Computed values

Within r2SCAN, V4RuIr5 [No. 123] is found to have an average Bader charge of V of 1.16 e, an average Bader charge of Ru of 0.27 e and an average Bader charge of Ir of -0.98 e.